* Ta5Nb2Ni6, (10-11)-oriented film, slab thickness of about 8 Å, indexed in the ordered cell, Nb atoms nearest the surface replaced with Mo: HSE DOS near EF (about ±0.2 eV) 0.701 states/eV per atom
* Bi5SbS4Te5 (space group Cm), sheet, 1 layer: LDA conduction-band effective mass 0.11 m_0
* FeAl3Si2 (space group Pbcn), germanium substituting for aluminum (10-fold site), substitution level 1/12: LDA substitution energy E_sub 0.6 eV
* LiCaAs, (001) film, about 8 Å thick: HISS electron affinity 1.7 eV
* Ti4AlAsN2 (space group P-6m2), neutral antisite aluminum on the titanium sublattice (site 1 of 2), 32-atom host supercell: SG4 DOS near EF (about ±0.4 eV) 0.449 states/eV per atom
* BaCuN (space group P-1), neutral interstitial hydrogen atom, 36-atom host supercell: r²SCAN maximum displacement of a host atom from its unrelaxed position 0.204 Å
* Rh2In3, (0001)-oriented film, approximately 11 Å thick, with Al on the outermost In sites: SCAN+rVV10 DOS near EF (about ±0.2 eV) 0.495 states/eV per atom
* ZrTi2SnSe8, neutral selenium vacancy (next to 1 Sn and 2 Ti) in a sheet, 24-atom host supercell: GFN1-xTB (tight binding) (remark: doubtful) computed maximum bandgap in the neighbourhood of the Fermi energy 0.309 eV
* MgCe2Cu2(100) surface (space group P4/mbm), t_film = 7.7 Å: GGA-PBEsol magnetic moment 0.4 μB/atom
* Ag2AlGaSTe3 (space group P1): GGA-PBEsol mean atomic volume 27 A^3/atom
* La2Rh4ZnGa3 (space group P-4m2), neutral rhodium vacancy (site 2 of 3), 30-atom cell, μi = μi(pure element): vdW-DF3-opt1 (remark: doubtful: it includes the strain energy of another functional's geometry) ΔEf 1.8 eV
* ordered Sn0.125Ge0.875 (space group Pm): rev-vdW-DF2 DOS near EF (about ±0.4 eV) 0.085 states/eV per atom
* Hf2ZrNbN4(100) surface (space group I-4m2), t_film = 11.2 Å: r²SCAN work function 2.3 eV
* Nb2CuSi2 (space group Immm): PET-OMAD-S (machine-learned potential) mean atomic volume 14 A^3/atom
* ZrPd2Si2 (space group I4/mmm), Ge substituting for Si, 1 in 10: r2SCAN+rVV10 substitution energy E_sub 0.5 eV
* ordered GaP0.5As0.5 (space group Pmc2_1), neutral arsenic vacancy (site 1 of 2), 32-atom host supercell: r²SCAN computed energy of the lowest unoccupied state relative to the highest occupied state 0.000 eV
* Y5Pd4In(101) surface (space group P4/mmm), t_film = 6.9 Å: r²SCAN E_surf 1.4 J/m²
* hafnium germanate (space group I4_1/a), yttrium substituting for hafnium, substitution level 1/4: r2SCAN+D3(BJ)-ATM (remark: doubtful: it includes the strain energy of another functional's geometry) substitution energy E_sub 2.6 eV
* TaNb2W13 (space group Amm2): r²SCAN computed band gap 0.0 eV
* LiH2SeI (space group Pmma), neutral hydrogen vacancy, 40-atom host supercell: r²SCAN total spin magnetic moment of the cell 1 Bohr magnetons, max. atomic spin moment ms 0.210 Bohr magnetons
* CrRu3(11-20) surface (space group P-6m2), t_film = 8.0 Å: SevenNet-l3i5 (machine-learned potential) E_surf 2.4 J/m²
* Ag3Br2Cl2(100) surface (space group P-1), t_film = 7.8 Å: HSE electron affinity 6.6 eV
* La4Ni8AgAuSb6 (space group I-42m): GGA-PBEsol formation energy per atom -0.7 eV per atom
* TiTa5 (space group P2_1/m): HISS computed band gap 0.0 eV
* HfZrCS (space group P-6m2), phosphorus substituting for sulfur (next to 6 Hf), substitution level 1/8: MS0 DOS near EF (about ±0.4 eV) 0.193 states/eV per atom
* NaAgZnCdIn2S6 (space group Pm): GGA-PBEsol conduction-band effective mass 0.14 m_0
* RbSc2F7 (space group Cmmm): SevenNet-l3i5 (machine-learned potential) formation energy per atom -3.8 eV per atom
* AcTlSe2(11-20) surface (space group R-3m), t_film = 4.5 Å: HSE mean nearest-neighbour distance 2.971 Å, slab thickness between the outermost nuclei 2.056 Å, minimum interatomic distance 2.931 Å
* Hf6ZnSn2, (10-10)-oriented film, slab thickness of about 13 Å, indexed in the ordered cell, Sn atoms nearest the surface replaced with In: LDA work function 3.8 eV
* Ag8In3(100) surface (space group C2/m), t_film = 9.0 Å: GGA-PBEsol E_surf 1.1 J/m²
* Ba2PdCuAl6 (space group R-3m), calcium substituting for barium, substitution level 1/8: r²SCAN unit cell dimension a 6.619 Å, c lattice constant 17.79 Å, mean dopant-site bond length (CN = 22) 3.782 Å, atomic volume change ΔΩ/Ω0 -1.194 %
* La4Ir3Ga (space group Pmm2), platinum substituting for iridium (site 2 of 3), substitution level 1/12: HSE substitution energy E_sub -1.1 eV